Relaxed structures from a DFT study of an O vacancy near the interface of amorphous La2O3 on amorphous SiO2

They can include metastable forms and reference structures, such as a clean host or a free molecule. Learned potentials proposed many of the starting structures, and made any amorphous part.

A periodic cell (La36O123Si35, charge +1, net moment 1 μB), relaxed in HSE06:
194
Lattice="11 0 0 0 11 0 0 0 26.0342" pbc="T T T"
O 4.682 5.864 0.231
La 4.977 10.493 0.15
O 5.782 8.205 0.315
La 1.381 0.963 0.365
O 0.968 8.235 0.352
O 7.452 10.865 0.637
O 2.689 3.449 0.695
O 10.002 0.534 0.812
La 8.715 3.111 0.765
O 0.107 3.395 0.863
La 10.264 6.545 0.893
O 3.044 10.594 1.115
La 2.751 7.044 1.412
O 5.848 3.324 1.523
O 8.649 5.016 2.193
O 9.572 8.271 2.491
O 5.395 10.667 2.503
O 0.853 6.182 2.571
La 7.335 9.095 2.583
La 6.195 5.433 2.7
O 8.479 2.105 2.841
O 1.341 1.221 2.859
La 2.365 3.861 3.095
La 10.129 0.312 3.242
O 3.873 5.662 3.221
La 6.267 1.752 3.332
O 2.619 8.349 3.322
La 3.057 10.597 3.471
O 6.304 7.564 3.933
La 0.282 7.786 4.111
La 9.275 4.143 4.325
O 6.694 4.109 4.428
O 8.276 10.129 4.485
O 3.511 2.491 4.569
O 0.74 10.178 4.795
O 0.855 4.032 4.887
O 10.13 1.855 4.961
La 4.054 7.427 5.131
O 6.398 1.534 5.577
La 1.305 1.774 5.556
O 9.315 6.144 5.582
O 3.553 9.852 5.845
O 1.624 7.455 6.093
La 7.75 8.249 6.07
La 5.226 3.488 6.239
La 8.462 0.912 6.338
O 3.845 5.52 6.7
La 1.559 5.196 6.78
O 5.608 8.004 6.892
La 1.519 9.641 6.999
O 1.75 2.801 7.547
O 8.81 3.009 7.523
O 7.555 10.209 7.575
O 10.723 0.233 7.684
La 5.096 10.277 7.707
O 6.431 4.755 8.042
La 8.818 5.516 7.957
O 8.86 7.804 8.098
O 5.171 1.875 8.212
O 0.058 5.075 8.531
O 2.886 10.637 8.604
La 5.023 6.57 8.788
La 10.661 2.514 8.917
La 9.418 9.79 9.207
La 3.135 1.985 9.326
La 7.095 2.8 9.255
O 4.98 8.911 9.741
O 8.99 1.248 9.981
O 8.601 4.453 10.164
O 3.131 6.238 10.189
O 1.219 3.279 10.547
La 0.991 5.611 10.585
O 0.317 8.782 10.574
O 6.131 6.493 10.985
La 2.624 9.575 10.988
O 2.522 0.791 11.148
O 4.162 3.391 11.226
O 8.486 9.74 11.38
O 6.507 2.042 11.488
La 6.331 8.777 11.631
La 7.987 5.302 12.135
La 8.603 1.094 12.206
Si 5.347 2.889 12.223
La 4.274 5.86 12.353
O 10.452 6.089 12.475
O 4.768 10.323 12.505
La 1.983 2.406 12.595
La 10.263 8.715 12.709
O 5.928 4.224 12.913
O 2.796 7.601 12.927
O 1.653 4.806 13.005
O 10.944 1.543 13.127
O 1.342 9.907 13.134
O 8.692 3.298 13.242
O 4.544 1.927 13.293
O 8.206 7.575 13.352
Si 4.673 0.346 13.724
Si 0.364 5.507 13.707
O 5.714 7.49 13.693
O 9.504 10.666 14.021
O 3.273 0.178 14.538
Si 10.531 0.803 14.523
Si 2.387 7.439 14.473
Si 7.078 7.669 14.528
O 6.032 0.304 14.637
O 0.856 6.828 14.552
Si 1.935 10.248 14.586
Si 9.268 3.458 14.732
O 10.508 4.534 14.683
O 3.419 6.311 15.112
O 0.811 0.182 15.338
O 9.779 2.031 15.333
O 2.328 8.834 15.313
O 7.201 9.086 15.329
O 8.063 4.034 15.666
O 7.366 6.546 15.665
Si 6.626 10.468 15.901
O 5.467 4.836 16.128
Si 7.072 5.122 16.342
Si 4.063 5.599 16.434
O 7.739 0.309 16.739
O 5.373 10.216 16.894
O 2.95 4.556 16.98
O 4.36 6.739 17.524
O 0.905 2.982 17.681
O 7.434 5.141 17.94
Si 8.254 1.161 18.012
O 9.857 1.388 18.024
Si 2.301 3.646 18.138
O 7.493 2.583 18.154
O 3.385 2.502 18.498
Si 5.205 10.014 18.476
Si 10.685 2.611 18.684
Si 8.043 3.945 18.847
O 9.666 3.869 18.849
O 3.996 9.007 18.786
Si 4.157 7.407 18.984
O 6.584 9.324 19.039
O 4.873 0.424 19.194
O 7.95 0.451 19.427
O 1.88 4.483 19.47
O 2.755 6.912 19.629
Si 3.756 1.47 19.681
Si 7.649 10.014 20.04
O 0.28 2.218 20.147
O 2.429 0.69 20.18
O 9.066 9.259 20.276
O 7.568 4.076 20.396
Si 2.452 5.586 20.485
O 4.366 2.341 20.91
Si 1.087 1.102 20.997
O 3.856 4.986 21.038
O 0.086 10.858 21.146
O 0.374 8.283 21.226
Si 10.296 9.477 21.326
O 6.844 10.206 21.426
O 1.476 6 21.718
Si 4.37 3.676 21.802
Si 7.416 3.888 21.982
Si 1.368 7.539 22.259
O 2.92 8.086 22.269
O 1.605 1.653 22.436
O 5.84 3.948 22.389
O 7.969 2.449 22.52
O 8.117 5.086 22.802
O 9.602 9.48 22.779
Si 6.328 10.133 22.916
O 3.438 3.477 23.12
O 4.792 9.689 23.134
Si 3.893 8.389 23.505
O 6.38 0.587 23.631
Si 2.402 2.32 23.672
O 0.864 7.826 23.767
O 7.213 9.079 23.757
Si 7.541 1.713 23.906
O 4.878 7.192 23.948
Si 8.796 8.777 23.956
O 9.024 7.197 24.052
Si 8.319 5.745 24.262
O 8.793 0.935 24.596
O 1.276 3.096 24.58
O 3.31 1.482 24.712
O 0.978 10.382 24.773
O 3.058 8.735 24.865
O 6.967 2.75 24.975
O 6.896 6.025 25.03
Si 1.36 8.869 24.965
O 9.219 4.945 25.29
Si 5.581 6.908 25.405
O 9.219 9.395 25.388
La 4.827 3.585 25.582
O 1.345 5.572 25.89
Si 8.863 10.91 25.898
Si 1.305 3.994 25.986

A periodic cell (La36O123Si35), relaxed in HSE06:
194
Lattice="11 0 0 0 11 0 0 0 26.0342" pbc="T T T"
Si 1.332 3.88 0.066
La 4.907 10.426 0.09
O 5.646 8.098 0.252
O 0.972 8.161 0.266
La 1.316 0.859 0.425
O 7.396 10.788 0.595
O 9.957 0.403 0.824
La 8.69 2.999 0.78
O 0.08 3.224 0.847
O 2.688 3.346 0.853
La 10.302 6.47 0.9
O 3.01 10.487 1.076
La 2.785 7.005 1.383
O 6.072 3.296 1.56
O 8.788 4.952 2.208
O 9.484 8.232 2.538
La 7.245 9.003 2.524
O 5.368 10.585 2.456
O 0.886 6.145 2.585
La 6.471 5.33 2.809
O 1.275 0.921 2.9
O 8.582 2.047 2.858
O 4.099 5.706 2.925
La 10.066 0.072 3.291
La 2.728 3.822 3.341
La 6.324 1.558 3.428
O 2.768 8.291 3.367
La 3.091 10.602 3.461
O 6.369 7.494 4.046
O 4.058 2.221 4.116
La 9.598 3.892 4.23
La 0.147 7.557 4.213
O 7.933 10.229 4.388
O 6.959 4.104 4.575
O 0.373 9.816 4.83
O 0.989 3.661 4.878
La 3.988 7.12 4.946
O 10.114 1.644 5.057
O 3.561 4.906 5.619
O 9.986 5.775 5.648
O 6.37 1.476 5.74
La 1.237 1.538 5.794
O 2.989 10.739 5.99
O 1.773 7.329 6.062
La 7.329 8.539 6.113
La 5.334 3.485 6.199
La 8.466 0.968 6.498
La 1.418 5.122 6.78
O 5.181 8.181 6.87
La 1.327 9.432 7.012
O 8.716 3.065 7.614
O 7.312 10.302 7.657
La 4.808 10.548 7.725
O 10.529 10.948 7.671
O 1.431 2.763 7.761
La 8.778 5.575 7.768
O 8.706 7.86 7.842
O 6.264 4.922 8.08
O 4.975 2.026 8.301
O 10.895 5.252 8.629
O 2.76 9.937 8.689
O 2.892 5.406 8.855
La 4.817 6.78 9.061
La 9.265 9.731 9.17
La 6.996 2.931 9.271
La 10.528 2.89 9.267
La 3.129 2.945 9.398
O 5.138 9.134 9.823
O 8.889 1.359 10.055
O 8.569 4.49 10.161
La 1.17 6.12 10.469
O 0.036 8.465 10.515
O 1.143 3.721 10.79
O 2.623 1.235 10.937
La 2.883 9.834 10.903
O 6.133 6.56 11.112
O 3.198 7.261 11.128
O 8.467 9.82 11.43
O 4.168 3.787 11.53
O 6.526 2.394 11.591
La 6.369 8.84 11.684
La 7.993 5.316 12.137
La 8.538 1.134 12.231
Si 5.373 3.151 12.425
O 4.842 10.525 12.429
La 1.995 2.613 12.605
La 10.281 8.732 12.663
La 4.258 6.094 12.797
O 10.851 6.35 12.822
O 0.052 1.418 13.011
O 1.59 9.598 13.119
O 8.896 3.374 13.241
O 5.993 4.422 13.201
O 2.063 5.038 13.334
O 4.599 2.059 13.402
O 8.202 7.554 13.36
Si 4.734 0.451 13.72
O 5.705 7.708 13.867
Si 0.71 5.629 13.994
O 9.519 10.673 14.004
Si 10.624 0.752 14.436
O 3.345 0.147 14.501
O 6.093 0.296 14.621
Si 7.146 7.724 14.588
Si 2.064 10.133 14.55
Si 9.523 3.478 14.714
O 10.843 4.436 14.698
O 0.88 0.049 15.22
O 1.098 6.691 15.218
O 9.975 2.015 15.279
O 3.683 6.325 15.449
O 7.373 9.121 15.396
O 2.51 8.87 15.49
O 8.369 4.106 15.686
O 7.408 6.56 15.694
Si 6.72 10.498 15.896
Si 2.405 7.325 15.956
O 5.737 4.659 16.232
Si 7.315 5.112 16.378
O 7.824 0.414 16.646
Si 4.327 5.324 16.61
O 3.16 4.233 16.91
O 5.505 10.215 16.924
O 0.992 2.812 17.663
O 4.504 6.283 17.905
Si 8.298 1.149 17.998
O 7.693 5.172 17.965
O 9.906 1.301 18.104
Si 2.412 3.435 18.106
O 7.612 2.605 18.169
Si 3.307 7.377 18.186
O 3.414 2.245 18.518
O 3.941 8.826 18.475
Si 5.198 9.823 18.453
Si 10.791 2.511 18.715
O 9.83 3.811 18.871
Si 8.213 3.94 18.878
O 6.526 9.117 19.1
O 4.824 0.155 19.296
O 7.833 0.334 19.295
O 1.997 4.401 19.345
O 2.594 6.897 19.547
Si 3.769 1.274 19.757
Si 7.616 9.921 19.998
O 0.398 2.147 20.177
O 9.069 9.232 20.213
O 2.446 0.519 20.293
O 7.722 4.059 20.409
Si 2.464 5.53 20.401
O 4.376 2.247 20.904
O 3.842 4.924 21.002
Si 1.116 1.01 21.086
O 0.347 8.23 21.158
O 0.049 10.817 21.196
Si 10.268 9.418 21.309
O 6.894 10.196 21.405
O 1.464 5.932 21.623
Si 4.377 3.612 21.774
Si 7.455 3.829 21.978
Si 1.355 7.473 22.176
O 2.899 8.033 22.153
O 5.866 3.916 22.269
O 1.633 1.573 22.511
O 7.967 2.371 22.5
O 9.55 9.377 22.742
O 8.135 5.001 22.837
Si 6.312 10.093 22.871
O 4.762 9.669 22.982
O 3.49 3.385 23.112
Si 3.882 8.361 23.379
O 6.361 0.532 23.606
Si 2.472 2.243 23.733
O 0.862 7.762 23.684
O 7.165 9.02 23.723
O 4.909 7.193 23.788
Si 7.52 1.656 23.896
Si 8.744 8.7 23.936
O 8.983 7.126 24.038
Si 8.285 5.678 24.295
O 8.767 0.877 24.598
O 1.379 3.024 24.656
O 3.052 8.705 24.738
O 0.955 10.328 24.724
O 3.387 1.397 24.758
O 6.937 2.709 24.935
Si 1.353 8.815 24.89
O 6.844 5.971 25.012
O 9.177 4.903 25.342
Si 5.487 6.833 25.285
O 9.174 9.321 25.358
La 4.829 3.496 25.742
Si 8.821 10.829 25.888
O 1.324 5.456 25.962
O 4.494 5.775 25.982

A periodic cell (La36O124Si35), relaxed in r2SCAN:
195
Lattice="11 0 0 0 11 0 0 0 26.0342" pbc="T T T"
Si 1.322 3.914 0.098
La 4.881 10.476 0.055
O 5.678 8.123 0.268
O 0.891 8.23 0.321
La 1.301 0.865 0.475
O 7.368 10.858 0.568
O 9.928 0.463 0.824
La 8.677 3.016 0.799
O 0.077 3.297 0.932
O 2.696 3.373 0.853
La 10.288 6.491 0.938
O 2.991 10.424 1.081
La 2.765 7.11 1.389
O 6.019 3.327 1.574
O 8.749 5.019 2.202
O 5.361 10.621 2.444
La 7.227 9.057 2.505
O 0.852 6.158 2.622
O 9.522 8.4 2.643
La 6.43 5.388 2.813
O 1.233 0.883 2.91
O 8.538 2.058 2.876
O 4.085 5.839 2.919
La 10.022 0.063 3.296
La 2.735 3.933 3.321
O 2.622 8.336 3.413
La 6.283 1.622 3.461
La 3.132 10.638 3.468
O 6.378 7.55 4.041
O 3.889 2.182 4.155
La 9.641 3.974 4.218
La 0.214 7.643 4.289
O 7.89 10.313 4.405
O 6.87 4.061 4.542
O 1.004 3.726 4.841
O 10.138 1.725 5.022
La 3.993 7.267 4.998
O 0.309 9.931 5.054
O 3.601 5.019 5.584
O 9.963 5.845 5.627
La 1.283 1.561 5.668
O 6.253 1.457 5.789
O 3.151 10.464 5.925
La 7.448 8.512 6.104
O 1.802 7.447 6.208
La 5.306 3.552 6.264
La 8.436 1.025 6.413
La 1.499 5.133 6.808
O 5.3 8.155 6.879
La 1.39 9.589 7.128
O 1.552 2.752 7.623
O 8.715 3.1 7.573
O 7.411 10.321 7.628
La 4.918 10.597 7.644
O 10.591 0.326 7.768
La 8.833 5.618 7.823
O 8.886 7.937 7.861
O 6.316 4.985 8.02
O 5.069 2.049 8.322
O 10.944 5.136 8.618
O 2.795 10.768 8.708
O 2.917 5.366 8.8
La 4.836 6.712 9.016
La 10.57 2.672 9.06
La 9.339 9.879 9.162
La 7.018 2.992 9.305
La 3.075 2.414 9.419
O 4.998 9.107 9.73
O 8.843 1.369 10.051
O 8.528 4.598 10.156
La 1.292 5.817 10.454
O 0.272 8.883 10.456
O 1.162 3.472 10.71
La 2.744 9.785 10.841
O 6.122 6.578 11.098
O 3.183 7.2 11.087
O 2.632 1.085 11.244
O 8.476 9.813 11.381
O 4.113 3.73 11.468
O 6.481 2.347 11.577
La 6.324 8.863 11.602
La 8.486 1.131 12.247
La 8.026 5.379 12.154
Si 5.33 3.143 12.382
O 4.839 10.511 12.419
O 10.624 6.277 12.625
La 10.307 8.784 12.594
La 1.958 2.583 12.702
La 4.258 6.101 12.765
O 10.959 1.417 13.007
O 5.955 4.426 13.144
O 1.914 5.09 13.118
O 1.569 9.636 13.097
O 8.808 3.356 13.247
O 8.181 7.657 13.331
O 4.585 2.075 13.409
Si 4.731 0.461 13.692
Si 0.548 5.639 13.796
O 5.675 7.73 13.85
O 9.492 10.638 14.044
Si 10.579 0.75 14.447
O 3.352 0.169 14.504
Si 2.061 10.175 14.521
O 6.111 0.328 14.589
O 10.775 4.456 14.621
Si 7.124 7.772 14.563
Si 9.456 3.475 14.709
O 0.942 6.815 14.901
O 0.883 0.099 15.202
O 9.94 2.026 15.293
O 3.518 6.335 15.404
O 2.503 8.881 15.413
O 7.327 9.135 15.432
O 7.419 6.572 15.631
O 8.315 4.105 15.698
Si 2.217 7.338 15.745
Si 6.698 10.536 15.888
O 5.657 4.752 16.167
Si 7.254 5.145 16.346
Si 4.244 5.403 16.583
O 7.805 0.425 16.676
O 3.125 4.285 16.948
O 5.448 10.296 16.894
O 2.076 7.273 17.361
O 0.961 2.897 17.732
O 4.487 6.4 17.838
O 7.602 5.194 17.946
Si 8.266 1.178 18.025
O 9.876 1.353 18.132
O 7.555 2.627 18.173
Si 2.37 3.549 18.178
Si 3.337 7.418 18.39
Si 5.164 9.898 18.425
O 3.9 8.91 18.47
O 3.385 2.397 18.67
Si 10.742 2.572 18.759
O 9.755 3.857 18.908
Si 8.132 3.975 18.877
O 6.496 9.182 19.057
O 4.791 0.228 19.272
O 7.816 0.383 19.349
O 1.943 4.583 19.362
Si 3.736 1.311 19.812
O 2.897 6.957 19.848
Si 7.568 9.95 20.01
O 0.359 2.207 20.223
O 9.015 9.248 20.244
O 2.396 0.544 20.295
O 7.613 4.098 20.406
Si 2.497 5.553 20.529
O 4.384 2.155 21.041
Si 1.073 1.038 21.104
O 3.814 4.81 21.087
O 0.307 8.248 21.197
O 0 10.845 21.199
Si 10.224 9.442 21.332
O 6.795 10.169 21.406
O 1.468 5.967 21.721
Si 4.375 3.535 21.883
Si 7.435 3.85 21.989
Si 1.314 7.517 22.241
O 2.836 8.131 22.239
O 5.857 3.885 22.374
O 1.606 1.583 22.535
O 7.996 2.398 22.483
O 8.123 5.033 22.829
O 9.514 9.413 22.772
Si 6.271 10.133 22.9
O 4.717 9.733 23.104
O 3.481 3.351 23.224
Si 3.841 8.403 23.457
O 6.348 0.597 23.584
O 0.792 7.789 23.745
Si 2.425 2.212 23.793
O 4.886 7.231 23.815
O 7.133 9.075 23.764
Si 7.538 1.688 23.882
Si 8.711 8.73 23.968
O 8.933 7.154 24.061
Si 8.268 5.686 24.303
O 8.778 0.877 24.56
O 1.329 3.007 24.708
O 0.925 10.368 24.725
O 3.334 1.34 24.807
O 3.003 8.691 24.828
O 6.972 2.743 24.936
Si 1.296 8.852 24.934
O 6.81 5.943 25.015
O 9.182 4.914 25.338
Si 5.481 6.854 25.308
O 9.154 9.339 25.396
La 4.836 3.543 25.714
Si 8.805 10.868 25.881
O 1.322 5.493 25.967
O 4.471 5.817 26.015

A periodic cell (La72O247Si70, charge +2), relaxed in HSE06:
389
Lattice="11 11 0 -11 11 0 0 0 26.0342" pbc="T T T"
O 1.267 16.528 0.028
La 5.12 10.432 0.098
La -6.137 10.496 0.124
O 4.745 5.797 0.25
Si 1.237 14.954 0.214
O -5.377 8.143 0.285
O 5.864 8.138 0.285
O 0.916 19.248 0.285
O 1.014 8.176 0.375
La -9.632 11.891 0.406
La 1.404 11.88 0.49
O -3.588 10.907 0.57
O 2.786 3.391 0.715
O 7.512 10.744 0.655
La -2.11 3.012 0.798
O 0.222 3.342 0.823
La -0.673 6.454 0.841
O -1.008 11.45 0.836
O 10.033 11.472 0.824
La -2.358 14.087 0.761
O 2.631 14.403 0.908
La -0.772 17.586 0.904
O 3.232 10.668 1.047
O -8.068 10.407 1.112
O 0.035 14.367 1.13
La 2.731 18.12 1.365
La 2.805 6.942 1.462
O -4.87 14.224 1.458
O 5.562 14.441 1.75
O -2.34 16.103 2.12
O -2.171 4.859 2.249
O -1.679 7.989 2.398
La -3.772 9.096 2.426
O -5.71 10.718 2.418
O 0.912 6.064 2.518
O 5.557 10.598 2.491
La 7.325 8.98 2.631
O 0.699 17.15 2.646
O -1.367 19.472 2.618
La -4.501 5.566 2.663
O 8.535 13.05 2.827
La -4.707 16.272 2.793
O 1.359 11.657 2.948
O -9.692 12.189 2.85
O -2.313 13.155 2.889
O 4.189 17.034 2.903
La 2.188 3.777 3.124
O 3.833 5.495 3.238
O 3.031 8.306 3.275
La -0.878 11.092 3.295
La 10.099 11.106 3.288
La 3.184 14.996 3.28
La 3.336 10.538 3.4
La -4.471 12.561 3.448
La 6.286 12.728 3.36
O 2.557 19.316 3.365
La -7.981 10.576 3.49
La -0.824 15.022 3.832
O -4.574 7.626 4.006
O 6.338 7.439 4.052
O -3.091 10.473 4.112
La -0.214 7.287 4.247
La 0.294 18.674 4.239
O 3.988 13.149 4.355
O -4.596 14.875 4.418
O 6.739 15.23 4.381
La -1.831 3.843 4.459
O 8.118 10.123 4.568
O 1.36 14.783 4.65
O -7.743 13.498 4.774
O 0.758 21.167 4.834
O 0.664 3.99 4.928
O -0.933 1.669 5.011
La 3.931 7.13 5.048
La -6.866 7.389 5.012
O -0.415 9.423 5.048
O -0.559 12.717 4.962
La 1.663 12.648 5.523
O -0.806 16.67 5.499
O -1.788 6.102 5.606
O 6.719 12.784 5.569
O 3.779 16.102 5.587
La 1.224 1.681 5.657
O -7.407 9.971 5.819
O -4.62 12.399 5.754
O 1.582 7.252 5.914
O 2.86 10.504 5.851
La -3.286 8.355 6.034
La 7.377 8.453 6.165
La -5.872 14.358 6.236
La 5.403 14.567 6.237
O 1.833 18.432 6.184
La -2.36 11.969 6.304
La 8.517 11.835 6.517
La 1.59 16.138 6.71
La 1.505 5.089 6.835
O 3.775 5.406 6.814
O -5.389 7.948 6.918
O 5.183 8.172 6.869
La 1.151 9.418 6.917
La -9.415 9.581 6.997
O -2.182 3.098 7.489
O -3.394 10.276 7.536
La -5.856 10.411 7.595
O 1.727 13.732 7.553
O -2.13 13.908 7.603
O 1.521 2.748 7.679
O 7.28 10.205 7.656
O 10.623 10.906 7.661
La -2.07 16.403 7.684
O -0.392 11.169 7.803
O -2.243 18.726 7.847
La 4.711 10.325 7.894
O -4.544 15.782 7.95
La -2.26 5.584 7.962
O -2.156 7.847 8.068
O -4.66 4.797 8.153
O 5.084 12.884 8.222
O -5.889 12.884 8.286
O 0.023 16.077 8.513
O 0.02 5.242 8.604
O -8.073 10.66 8.613
La 5.007 6.553 8.74
O 2.595 9.775 8.653
O 2.993 16.27 8.791
La -6.072 6.651 9.036
La -0.265 13.491 8.986
La -0.429 2.78 9.153
La 9.396 9.623 9.152
La -1.7 9.822 9.209
La -3.884 13.832 9.222
La 7.075 13.763 9.219
La 3.25 13.832 9.328
La -7.913 13.043 9.354
O -5.914 8.993 9.733
O 4.97 9.025 9.859
O 8.907 12.26 9.948
O -2.33 4.362 10.149
O -1.972 12.262 10.072
O -2.46 15.503 10.097
O 3.202 6.228 10.188
La 1.212 16.839 10.395
O 0.252 19.621 10.443
O 1.21 3.421 10.63
La 0.991 5.953 10.602
O 1.214 14.507 10.624
O 0.308 8.447 10.751
La -8.223 9.61 10.824
O 2.609 12.05 10.81
La 2.649 9.693 10.924
O 6.149 6.526 10.971
O -4.831 6.501 11.091
O 3.183 18.107 11.088
O -8.482 11.861 11.166
O -6.829 14.416 11.278
O 8.501 9.727 11.363
O -2.5 9.742 11.457
O -4.464 13.069 11.477
O 6.531 13.333 11.527
O 4.168 14.72 11.464
La -4.634 8.768 11.659
La 6.328 8.796 11.653
La -2.992 5.242 12.127
La -2.949 16.31 12.058
La -2.397 12.104 12.246
La 8.567 12.074 12.167
Si -5.612 13.906 12.233
La 4.309 5.856 12.294
O -6.248 10.315 12.425
Si 5.376 14.091 12.364
O 4.827 10.445 12.495
La 2.011 13.454 12.498
La 1.986 2.493 12.587
O -0.552 6.05 12.555
O -0.318 17.195 12.552
La -0.699 19.686 12.618
La -0.735 8.693 12.774
La 4.231 17.002 12.778
O 2.838 7.609 12.923
O -5.015 15.245 12.909
O -0.039 1.436 13.01
O 1.751 4.889 13.049
O -9.456 9.583 13.047
O 1.403 9.978 13.122
O 0.01 12.555 13.127
O -2.224 14.341 13.225
O 5.966 15.359 13.159
O 1.898 15.919 13.165
O -2.237 3.268 13.296
O -6.384 12.921 13.313
O 4.577 13.011 13.325
O -2.83 7.5 13.355
O -2.742 18.57 13.384
Si 0.426 5.506 13.739
O 5.74 7.523 13.724
Si -6.295 11.322 13.661
Si 4.719 11.427 13.736
Si 0.541 16.553 13.776
O -5.321 7.599 13.863
O 9.484 10.635 13.971
O -1.439 10.688 14.057
Si -0.43 0.73 14.426
Si 2.418 7.455 14.451
Si 7.115 7.688 14.534
Si -8.967 10.123 14.472
O -7.69 11.131 14.469
O -4.918 11.181 14.55
Si -0.401 11.826 14.525
O 0.888 6.851 14.584
Si -3.88 7.645 14.586
Si 1.992 10.284 14.577
O 3.342 11.201 14.57
O -0.35 4.47 14.722
O 6.07 11.364 14.664
Si -1.625 14.49 14.704
O -0.355 15.519 14.661
Si -1.606 3.411 14.762
O 0.951 17.781 14.825
O 3.444 6.326 15.143
O -10.15 11.026 15.165
O -1.058 1.975 15.315
O -8.499 8.835 15.347
O 2.38 8.851 15.306
O -1.148 13.063 15.336
O -3.631 9.046 15.382
O 7.211 9.11 15.354
O 0.872 11.198 15.356
O 3.499 17.292 15.39
O -2.831 15.088 15.642
O -3.584 6.493 15.7
O -3.632 17.591 15.713
Si 2.201 18.303 15.7
O -2.762 3.993 15.763
Si -4.296 10.427 15.852
Si 6.713 10.527 15.892
O -5.47 15.808 16.106
O 5.615 15.717 16.209
Si 4.096 5.486 16.348
Si -3.853 16.13 16.321
Si -3.786 5.067 16.406
O -3.219 11.35 16.641
O 7.872 11.38 16.643
Si 4.212 16.396 16.6
O 2.995 4.456 16.922
O -5.532 10.143 16.852
O 5.531 10.341 17.007
O 3.096 15.292 16.984
O 2.046 18.286 17.314
O 4.361 6.621 17.54
O 0.882 2.99 17.74
O 0.956 13.883 17.724
O 4.448 17.428 17.824
O -3.538 16.118 17.927
O -3.463 5.116 18.013
Si -2.74 12.116 17.975
Si 8.29 12.143 18.001
Si 2.318 3.603 18.122
O -1.135 12.319 18.079
O -3.473 13.551 18.143
O -1.115 1.356 18.157
O 7.532 13.556 18.215
Si 2.342 14.547 18.199
Si -5.837 9.866 18.401
Si 3.289 18.442 18.358
O -7.134 8.925 18.488
Si 5.238 10.053 18.54
O -7.639 13.443 18.514
Si 3.735 7.529 18.619
O 3.916 9.061 18.59
O 3.364 13.404 18.702
Si -0.295 13.554 18.701
Si -0.291 2.593 18.798
O -1.286 14.84 18.786
Si -2.905 14.916 18.814
O -1.324 3.823 19.031
Si -2.948 3.906 18.959
O -4.532 9.155 19.091
O -6.188 11.275 19.128
O 6.43 9.168 19.227
O -3.151 11.314 19.304
O 7.819 11.295 19.281
O 1.952 4.59 19.373
O 4.803 11.328 19.397
O 1.919 15.553 19.403
Si -7.245 12.357 19.654
O 2.914 6.934 19.779
O 2.803 17.978 19.799
Si 3.694 12.391 19.901
Si -3.417 9.91 20.005
Si 7.611 9.935 20.071
O 0.387 2.216 20.228
O -8.568 11.584 20.163
O 0.278 13.213 20.187
O -1.967 9.206 20.256
O 9.04 9.209 20.257
O 2.366 11.612 20.386
O -3.351 15.066 20.36
O -3.515 3.999 20.481
Si 2.491 5.525 20.549
Si 2.486 16.577 20.512
O -6.591 13.232 20.858
Si -9.868 12.016 21.033
O 3.859 15.909 21.041
O 3.845 4.866 21.092
Si 0.994 12.103 21.126
O 4.305 13.25 21.125
O 0.062 21.822 21.111
O 0.387 8.302 21.224
O -0.032 10.871 21.21
O 0.351 19.233 21.176
Si -0.761 9.446 21.338
Si -0.716 20.429 21.305
O -4.16 10.173 21.406
O 6.912 10.279 21.477
O 1.465 6 21.693
O 1.493 16.968 21.738
Si -6.563 14.535 21.799
Si 4.28 14.648 21.932
Si -3.5 14.831 21.941
Si -3.68 3.848 22.079
O -8.122 8.137 22.22
Si 1.359 18.522 22.23
Si 1.356 7.541 22.278
O 2.923 8.034 22.277
O -5.087 14.877 22.293
O -2.94 13.384 22.437
O -9.29 12.493 22.468
O 5.752 14.904 22.524
O 1.439 12.713 22.56
O 7.879 13.426 22.648
O -2.974 5.07 22.85
O -1.453 9.382 22.78
O -2.816 16.021 22.776
O -1.407 20.441 22.752
Si -4.691 10.14 22.895
Si 6.344 10.099 22.944
O 4.816 9.611 23.08
O -6.248 9.755 23.078
O -7.432 14.28 23.138
O 3.257 14.561 23.185
Si -7.123 8.431 23.435
Si 3.909 8.332 23.515
O -4.586 11.604 23.569
O 6.346 11.515 23.735
Si -8.484 13.147 23.713
O 0.835 18.818 23.723
O -6.083 7.26 23.805
O 0.856 7.813 23.779
O 7.23 9.028 23.754
O -3.842 9.075 23.762
Si -3.393 12.691 23.844
Si 2.267 13.381 23.794
Si -2.184 19.718 23.94
O 4.886 7.131 23.956
Si -2.27 8.738 23.982
Si 7.489 12.665 24.034
O -1.967 18.142 24.009
O -2.051 7.158 24.103
Si -2.636 16.674 24.245
Si -2.771 5.715 24.32
O 1.401 2.972 24.579
O -2.165 11.909 24.568
O 8.787 11.885 24.632
O -10.031 10.392 24.701
O 3.256 12.545 24.747
O -7.964 8.722 24.803
O 1.001 10.349 24.83
O -7.6 12.312 24.774
O -3.962 13.787 24.849
O 1.178 14.077 24.805
O 3.078 8.704 24.857
Si 1.336 19.877 24.909
Si 1.385 8.836 24.998
O -4.083 16.94 24.969
O -4.188 5.997 25.092
O 6.907 13.63 25.163
O -1.854 4.895 25.314
Si -5.549 6.883 25.312
O -1.725 15.91 25.284
Si 5.627 6.834 25.402
O 9.269 9.328 25.363
O -1.822 9.37 25.392
La -6.057 14.526 25.656
La 4.718 14.54 25.709
O 1.434 5.492 25.785
Si 8.907 10.829 25.912
Si -2.145 10.9 25.888
Si 1.436 3.925 25.952
O 4.425 16.838 25.976
